According to DD-r²SCAN, As on O's site in monoclinic ZrO2 [P21/c] (on the O site with 4 Zr neighbours at a mean 2.21 Å, net spin 1 μB at charge +4 and 0 μB at charge +3) (remark: it has rearranged away from the named sites; one charge is never the lowest (negative U)) has a mass-weighted displacement ΔQ between the charge states (+4/+3) of 1.99 amu^½ Å and a largest displacement of an atom between the charge states (+4/+3) of 0.10 Å.

According to HSE06 hybrid DFT, Mg on Zn's site next to a vacancy of In in InGaZnO4 [P2/m] (with its cations ordered, on the In site with 6 O neighbours at a mean 2.19 Å, net spin 1 μB at charge 0 and 2 μB at charge -1, in a metastable form at charge 0) (remark: the same atoms are lower as another defect; may be a broken-symmetry spin state; the pair isn't bound at some charges; depends on the cell's size) has a mass-weighted displacement ΔQ between the charge states (0/-1) of 2.37 amu^½ Å and a largest displacement of an atom between the charge states (0/-1) of 0.17 Å.

At the HSE06 hybrid DFT level, N replacing O near the interface of an amorphous Al₂O₃ layer on amorphous InGaZnO₄ (1.4 Å into the amorphous Al2O3 from interface 2, at a site bonded to 3 Al) (remark: one site in one model; one charge is only metastable; includes a wider rearrangement of the stack; not converged with the cell's size; an unsure charge correction; this method missed its lab check; includes rebonding) shows a mass-weighted displacement ΔQ between the charge states (+4/+3) of 14.3 amu^½ Å.

According to DD-r²SCAN, Li on Ga's site next to a vacancy of O in beta-Ga2O3 [C2/m] (on the Ga site with 6 O neighbours at a mean 2.00 Å and the O site with 3 Ga neighbours at a mean 1.87 Å, net spin 1 μB at charge -1 and 0 μB at charge -2, in a metastable form at charge -1) (remark: one charge is never the lowest (negative U)) has a mass-weighted displacement ΔQ between the charge states (-1/-2) of 3.41 amu^½ Å and a largest displacement of an atom between the charge states (-1/-2) of 0.25 Å.

According to HISS, titanium-site chromium (Cr_Ti) in rutile TiO₂ (net spin 0 μB at charge +2 and 1 μB at charge +1) (remark: depends on the cell's size) has a mass-weighted displacement ΔQ between the charge states (+2/+1) of 4.03 amu^½ Å and a largest displacement of an atom between the charge states (+2/+1) of 0.21 Å.

According to HSE06 hybrid DFT, a Si vacancy near the interface of Al2O3 on 4H-SiC(0001) (0.8 Å into the 4H-SiC from interface 1, the Si face, (0001), of 4H-SiC against Al2O3, at a site bonded to 3 C + 1 O) (remark: one site in one model; the defect moves or rebonds away from this site; not converged with the cell's size; this method missed its lab check; includes rebonding) has a mass-weighted displacement ΔQ between the charge states (+2/-4) of 22.1 amu^½ Å.

At the DD-r²SCAN level, Pd on Ga's site in zinc-blende GaP [F-43m] (net spin 2 μB at charge -1 and 1 μB at charge -2) (remark: the spin is unsure) shows a mass-weighted displacement ΔQ between the charge states (-1/-2) of 2.25 amu^½ Å and a largest displacement of an atom between the charge states (-1/-2) of 0.10 Å.

According to r2SCAN meta-GGA, As on Si's site next to Cl on C's site in 4H-SiC [P63mc] (on the hexagonal site of C and the hexagonal site of Si, net spin 0 μB at charge 0 and 1 μB at charge -1) (remark: depends on the cell's size; one charge would lose its carrier to a band) has a mass-weighted displacement ΔQ between the charge states (0/-1) of 1.40 amu^½ Å and a largest displacement of an atom between the charge states (0/-1) of 0.24 Å.

At the HSE06 hybrid DFT level, C on O's site in HfO2 [Pca21] (on the O site with 4 Hf neighbours at a mean 2.18 Å, net spin 0 μB at charge +2 and 1 μB at charge +1, in a metastable form at charge +2) shows a mass-weighted displacement ΔQ between the charge states (+2/+1) of 3.48 amu^½ Å and a largest displacement of an atom between the charge states (+2/+1) of 0.27 Å.

At the DD-r²SCAN level, an interstitial nitrogen atom adjacent to a substitutional germanium impurity (Nᵢ–Ge_Si) in Si-I (net spin 0 μB at charge +1 and 1 μB at charge 0) shows a mass-weighted displacement ΔQ between the charge states (+1/0) of 2.15 amu^½ Å and a largest displacement of an atom between the charge states (+1/0) of 0.38 Å.

At the HSE06 hybrid DFT level, vacant O site near the boundary between non-crystalline La₂O₃ and non-crystalline HfO₂ (1.3 Å into the amorphous HfO2 from interface 1, at a site bonded to 3 Hf + 1 La) (remark: one site in one model; the glass itself may hold the carrier; the defect moves or rebonds away from this site; a lower structure may be missing; this method missed its lab check; includes rebonding) shows a mass-weighted displacement ΔQ between the charge states (+2/0) of 18.8 amu^½ Å.

At the HSE06 hybrid DFT level, interstitial Zn near the interface of amorphous SiO2 on amorphous InGaZnO4 (model 2) (3.9 Å into the amorphous SiO2 from interface 2, bonded to 3 O at charge +2, unbonded at charge 0) (remark: one site in one model; one charge is only metastable; not converged with the cell's size; its depth differs with its charge; this method missed its lab check; includes rebonding) shows a mass-weighted displacement ΔQ between the charge states (+2/0) of 24.6 amu^½ Å.

According to DD-r²SCAN, magnesium-site rhodium (Rh_Mg) in B1 MgO (net spin 1 μB at charge 0 and 2 μB at charge -1) has a mass-weighted displacement ΔQ between the charge states (0/-1) of 1.61 amu^½ Å and a largest displacement of an atom between the charge states (0/-1) of 0.16 Å.

At the HSE06 hybrid DFT level, an interstitial nitrogen atom (Nᵢ) in alpha-Al₂O₃ (net spin 2 μB at charge +1 and 1 μB at charge 0) (remark: the same atoms are lower as another defect) shows a mass-weighted displacement ΔQ between the charge states (+1/0) of 2.97 amu^½ Å and a largest displacement of an atom between the charge states (+1/0) of 0.45 Å.

At the HSE06 hybrid DFT level, boron-site silicon (Si_B) in hexagonal BN (net spin 0 μB at charge +1 and 1 μB at charge 0) shows a mass-weighted displacement ΔQ between the charge states (+1/0) of 5.59 amu^½ Å and a largest displacement of an atom between the charge states (+1/0) of 0.82 Å.

According to HSE06 hybrid DFT, Cu on Hf's site in HfSiO4 [I41/amd] (net spin 4 μB at charge +1 and 3 μB at charge 0) (remark: the same atoms are lower as another defect; the spin is unsure) has a mass-weighted displacement ΔQ between the charge states (+1/0) of 3.32 amu^½ Å and a largest displacement of an atom between the charge states (+1/0) of 0.28 Å.

At the HSE06 hybrid DFT level, N at the O site near the Al₀.₂₅Ga₀.₇₅N(0001) interface with Al₂O₃ on top (1.0 Å into the amorphous Al2O3 from interface 1, the Ga face, (0001), of Al0.25Ga0.75N against Al2O3, at a site bonded to 2 Al + 1 Ga) (remark: one site in one model; a metastable level; not converged with the cell's size; this method missed its lab check; includes rebonding) shows a mass-weighted displacement ΔQ between the charge states (+1/0) of 9.9 amu^½ Å.

According to r2SCAN meta-GGA, In on Ge's site next to In on Ge's site in diamond-cubic Ge [Fd-3m] (net spin 1 μB at charge -1 and 0 μB at charge -2) (remark: the pair isn't bound at some charges; one charge would lose its carrier to a band) has a mass-weighted displacement ΔQ between the charge states (-1/-2) of 2.10 amu^½ Å and a largest displacement of an atom between the charge states (-1/-2) of 0.06 Å.

According to DD-r²SCAN, Sb on Ga's site in zinc-blende GaSb [F-43m] (net spin 1 μB at charge +1 and 0 μB at charge 0) has a mass-weighted displacement ΔQ between the charge states (+1/0) of 2.00 amu^½ Å and a largest displacement of an atom between the charge states (+1/0) of 0.06 Å.

At the r2SCAN meta-GGA level, an interstitial lithium atom adjacent to oxygen-site nitrogen (Liᵢ–N_O) in quartz (SiO₂) [P3₂21] (net spin 1 μB at charge +1 and 0 μB at charge 0) shows a mass-weighted displacement ΔQ between the charge states (+1/0) of 1.87 amu^½ Å and a largest displacement of an atom between the charge states (+1/0) of 0.21 Å.

At the r2SCAN meta-GGA level, germanium-site gold (Au_Ge) in rutile GeO₂ [P4₂/mnm] (net spin 1 μB at charge 0 and 2 μB at charge -1) shows a mass-weighted displacement ΔQ between the charge states (0/-1) of 1.21 amu^½ Å and a largest displacement of an atom between the charge states (0/-1) of 0.11 Å.

According to DD-r²SCAN, a vacant nitrogen site adjacent to aluminum-site beryllium (Va_N–Be_Al) in wurtzite AlN (net spin 1 μB at charge +1 and 0 μB at charge 0) has a mass-weighted displacement ΔQ between the charge states (+1/0) of 2.35 amu^½ Å and a largest displacement of an atom between the charge states (+1/0) of 0.34 Å.

At the DD-r²SCAN level, zinc-site scandium (Sc_Zn) in zinc blende ZnS (net spin 0 μB at charge +1 and 1 μB at charge 0) shows a mass-weighted displacement ΔQ between the charge states (+1/0) of 1.64 amu^½ Å and a largest displacement of an atom between the charge states (+1/0) of 0.08 Å.

At the DD-r²SCAN level, a vacant gallium site adjacent to gallium-site silicon (Va_Ga–Si_Ga) in wurtzite GaN (net spin 1 μB at charge -1 and 0 μB at charge -2) shows a mass-weighted displacement ΔQ between the charge states (-1/-2) of 1.68 amu^½ Å and a largest displacement of an atom between the charge states (-1/-2) of 0.10 Å.

According to HSE06 hybrid DFT, an N vacancy near the interface of SiO2 on Si3N4 (model 2) (6.3 Å into the amorphous Si3N4 from interface 2, at a site bonded to 3 Si) (remark: one site in one model; the glass itself may hold the carrier; the defect moves or rebonds away from this site; not converged with the cell's size; this method missed its lab check; includes rebonding) has a mass-weighted displacement ΔQ between the charge states (-1/-3) of 7.9 amu^½ Å.

At the r2SCAN meta-GGA level, B on Si's site next to C on Si's site in β-Si3N4 [P63/m] (net spin 2 μB at charge +1 and 1 μB at charge 0, in a metastable form at charge 0) shows a mass-weighted displacement ΔQ between the charge states (+1/0) of 1.31 amu^½ Å and a largest displacement of an atom between the charge states (+1/0) of 0.22 Å.

At the HSE06 hybrid DFT level, oxygen-site nitrogen (N_O) in bixbyite In₂O₃ (net spin 2 μB at charge +3 and 1 μB at charge +2) shows a mass-weighted displacement ΔQ between the charge states (+3/+2) of 3.71 amu^½ Å and a largest displacement of an atom between the charge states (+3/+2) of 0.25 Å.

According to HSE06 hybrid DFT, O_i near a-Al₂O₃ on β-Ga₂O₃(-201) (0.7 Å into the β-Ga2O3 from interface 1, bonded to 1 Al + 1 Ga + 1 O at charge +1, bonded to 3 Al at charge -2) (remark: one site in one model; a metastable level; the defect moves or rebonds away from this site; its depth differs with its charge; this method missed its lab check; includes rebonding) has a mass-weighted displacement ΔQ between the charge states (0/-1) of 18.0 amu^½ Å.

According to HSE06 hybrid DFT, a Ga vacancy near the interface of Si₃N₄ on the polar faces of Al₀.₂₅Ga₀.₇₅N (3.9 Å into the Al0.25Ga0.75N from interface 2, the N face, (000-1), of Al0.25Ga0.75N against Si3N4, at a site bonded to 4 N) (remark: one site in one model; the defect moves or rebonds away from this site; this method missed its lab check; includes rebonding) has a mass-weighted displacement ΔQ between the charge states (+3/+1) of 12.4 amu^½ Å.

According to HISS, a vacant arsenic site (Va_As) in zinc blende AlAs (net spin 1 μB at charge 0 and 0 μB at charge -1) (remark: one charge is never the lowest (negative U)) has a mass-weighted displacement ΔQ between the charge states (0/-1) of 3.93 amu^½ Å and a largest displacement of an atom between the charge states (0/-1) of 0.26 Å.

According to DD-r²SCAN, a substitutional zinc impurity (Zn_C) in diamond (C) (net spin 1 μB at charge -1 and 0 μB at charge -2) has a mass-weighted displacement ΔQ between the charge states (-1/-2) of 0.59 amu^½ Å and a largest displacement of an atom between the charge states (-1/-2) of 0.06 Å.

According to DD-r²SCAN, interstitial O in cubic Y2O3 [Ia-3] (net spin 1 μB at charge +1 and 0 μB at charge 0) has a mass-weighted displacement ΔQ between the charge states (+1/0) of 4.13 amu^½ Å and a largest displacement of an atom between the charge states (+1/0) of 0.53 Å.